[r²SCAN] ordered Ga₀.₄Al₀.₆N (#139), [110], [001] shear strain component = +2.4%: mean nearest-neighbour (NN) spacing = 2.035 Å, minimum first-shell distance around Ga = 2.058 Å, largest Ga–ligand distance in the first coordination shell = 2.082 Å
[PBEsol] Ga4PAs2Sb (R3m), on the lattice of In4PAs2Sb: mean nearest-neighbour (NN) spacing = 2.611 Å, mean distance between the gallium site and the 4 closest atoms = 2.664 Å
[r²SCAN] PbSi2 (P2/m), on the lattice of SnSi2: mean nearest-neighbour (NN) spacing = 2.425 Å, mean distance between the lead site and the 4 closest atoms = 2.658 Å
[r²SCAN] TiPtHg (P4/nmm), on the lattice of TiPtAu: mean nearest-neighbour (NN) spacing = 2.659 Å, mean distance between the mercury site and the 14 closest atoms = 3.024 Å